First-principles data

Yb2KCsP2 (P4mm); r2SCAN+rVV10; mean phonon frequency 118 cm⁻¹; Debye temperature from the first moment of the phonon density of states 226 K; maximum phonon gap 70 cm⁻¹; zero-point vibrational energy (ZPVE) 21.9 meV/atom; c_v at 298 K 0.249 J/(g K)
La2SiO4Te (Pbcm); r2SCAN; average La vibrational frequency ω_av 122 cm⁻¹; average Si vibrational frequency ω_av 570 cm⁻¹; average O vibrational frequency ω_av 451 cm⁻¹; average Te vibrational frequency ω_av 101 cm⁻¹
Zr2S (Pnnm); r2SCAN; average Zr vibrational frequency ω_av 167 cm⁻¹; average S vibrational frequency ω_av 273 cm⁻¹
AlSrSiN3 (P21); r2SCAN; average Sr vibrational frequency ω_av 141 cm⁻¹; average Al vibrational frequency ω_av 445 cm⁻¹; average Si vibrational frequency ω_av 524 cm⁻¹; average N vibrational frequency ω_av 578 cm⁻¹
Mn2NiO6 (P-31m); r2SCAN+U; mean phonon frequency 387 cm⁻¹; Debye temperature from the first moment of the phonon density of states 743 K; maximum phonon gap 65 cm⁻¹; zero-point vibrational energy (ZPVE) 72.1 meV/atom; c_v at 298 K 0.627 J/(g K)
BaCuO2 (Cmcm); r2SCAN; average Ba vibrational frequency ω_av 106 cm⁻¹; average Cu vibrational frequency ω_av 218 cm⁻¹; average O vibrational frequency ω_av 348 cm⁻¹
Ca2InOsO6 (P21/c); r2SCAN; average Ca vibrational frequency ω_av 212 cm⁻¹; average In vibrational frequency ω_av 180 cm⁻¹; average Os vibrational frequency ω_av 195 cm⁻¹; average O vibrational frequency ω_av 418 cm⁻¹
Sr3Se2S (P-3m1); r2SCAN+rVV10; average Sr vibrational frequency ω_av 119 cm⁻¹; average Se vibrational frequency ω_av 126 cm⁻¹; average S vibrational frequency ω_av 195 cm⁻¹
TiAg6F12 (R-3); r2SCAN; average Ag vibrational frequency ω_av 99 cm⁻¹; average Ti vibrational frequency ω_av 338 cm⁻¹; average F vibrational frequency ω_av 226 cm⁻¹
K3ZrIr2O9 (P63/mmc); r2SCAN; mean phonon frequency 311 cm⁻¹; Debye temperature from the first moment of the phonon density of states 597 K; maximum phonon gap 185 cm⁻¹; zero-point vibrational energy (ZPVE) 57.9 meV/atom; c_v at 298 K 0.410 J/(g K)
neodymium manganite (Pnma); r2SCAN+U; average Nd vibrational frequency ω_av 138 cm⁻¹; average Mn vibrational frequency ω_av 285 cm⁻¹; average O vibrational frequency ω_av 397 cm⁻¹
trirutile cobalt tantalate; r2SCAN+U; average Co vibrational frequency ω_av 197 cm⁻¹; average Ta vibrational frequency ω_av 166 cm⁻¹; average O vibrational frequency ω_av 454 cm⁻¹
MgBa2O3 (C2/c); r2SCAN; average Ba vibrational frequency ω_av 100 cm⁻¹; average Mg vibrational frequency ω_av 375 cm⁻¹; average O vibrational frequency ω_av 319 cm⁻¹
Ca4Ta2O9 (P21/c); r2SCAN; average Ca vibrational frequency ω_av 223 cm⁻¹; average Ta vibrational frequency ω_av 177 cm⁻¹; average O vibrational frequency ω_av 421 cm⁻¹
germanium disulfide (Ibam); r2SCAN+rVV10; average Ge vibrational frequency ω_av 207 cm⁻¹; average S vibrational frequency ω_av 248 cm⁻¹
angelellite (Fe4O11As2); r2SCAN+U; average Fe vibrational frequency ω_av 244 cm⁻¹; average As vibrational frequency ω_av 329 cm⁻¹; average O vibrational frequency ω_av 461 cm⁻¹
low-cristobalite gallium phosphate; r2SCAN; average Ga vibrational frequency ω_av 251 cm⁻¹; average P vibrational frequency ω_av 655 cm⁻¹; average O vibrational frequency ω_av 530 cm⁻¹
BaMo(BO3)2 (P-1); r2SCAN+U; average Ba vibrational frequency ω_av 88 cm⁻¹; average Mo vibrational frequency ω_av 247 cm⁻¹; average B vibrational frequency ω_av 892 cm⁻¹; average O vibrational frequency ω_av 480 cm⁻¹
trivanadium tetrasulfide (P63/m); r2SCAN; mean phonon frequency 249 cm⁻¹; Debye temperature from the first moment of the phonon density of states 478 K; maximum phonon gap 28 cm⁻¹; zero-point vibrational energy (ZPVE) 46.4 meV/atom; c_v at 298 K 0.545 J/(g K)
perovskite LuGaO3 (Pnma); r2SCAN; average Lu vibrational frequency ω_av 132 cm⁻¹; average Ga vibrational frequency ω_av 243 cm⁻¹; average O vibrational frequency ω_av 445 cm⁻¹
MoVO2 (Pc); r2SCAN+U; average V vibrational frequency ω_av 276 cm⁻¹; average Mo vibrational frequency ω_av 149 cm⁻¹; average O vibrational frequency ω_av 454 cm⁻¹
TaNiTe5 (Cmcm); r2SCAN+rVV10; average Ni vibrational frequency ω_av 200 cm⁻¹; average Ta vibrational frequency ω_av 137 cm⁻¹; average Te vibrational frequency ω_av 112 cm⁻¹
LaSiO3F (P-62c); r2SCAN; average La vibrational frequency ω_av 136 cm⁻¹; average Si vibrational frequency ω_av 589 cm⁻¹; average O vibrational frequency ω_av 485 cm⁻¹; average F vibrational frequency ω_av 271 cm⁻¹
Al2YN3 (Cmc21); r2SCAN; average Y vibrational frequency ω_av 180 cm⁻¹; average Al vibrational frequency ω_av 430 cm⁻¹; average N vibrational frequency ω_av 553 cm⁻¹
KCu3S2 (C2/m); r2SCAN; average K vibrational frequency ω_av 117 cm⁻¹; average Cu vibrational frequency ω_av 112 cm⁻¹; average S vibrational frequency ω_av 234 cm⁻¹
IrAg6F12 (R-3); r2SCAN; average Ag vibrational frequency ω_av 101 cm⁻¹; average Ir vibrational frequency ω_av 185 cm⁻¹; average F vibrational frequency ω_av 240 cm⁻¹
tellurium dioxide (C2); r2SCAN; average Te vibrational frequency ω_av 170 cm⁻¹; average O vibrational frequency ω_av 416 cm⁻¹
scheelite-type yttrium chromate(V); r2SCAN+U; average Y vibrational frequency ω_av 174 cm⁻¹; average Cr vibrational frequency ω_av 380 cm⁻¹; average O vibrational frequency ω_av 437 cm⁻¹
ZnMg2Sb2 (P3m1); r2SCAN; average Mg vibrational frequency ω_av 186 cm⁻¹; average Zn vibrational frequency ω_av 110 cm⁻¹; average Sb vibrational frequency ω_av 97 cm⁻¹
C10H16O4S2 (P-1); r2SCAN+rVV10; average C vibrational frequency ω_av 826 cm⁻¹; average H vibrational frequency ω_av 1688 cm⁻¹; average O vibrational frequency ω_av 519 cm⁻¹; average S vibrational frequency ω_av 285 cm⁻¹
SrBaTe4 (P4/nbm); r2SCAN+rVV10; average Ba vibrational frequency ω_av 84 cm⁻¹; average Sr vibrational frequency ω_av 103 cm⁻¹; average Te vibrational frequency ω_av 90 cm⁻¹
GaZn2AgS4 (I-42m); r2SCAN; average Ag vibrational frequency ω_av 77 cm⁻¹; average Zn vibrational frequency ω_av 142 cm⁻¹; average Ga vibrational frequency ω_av 185 cm⁻¹; average S vibrational frequency ω_av 272 cm⁻¹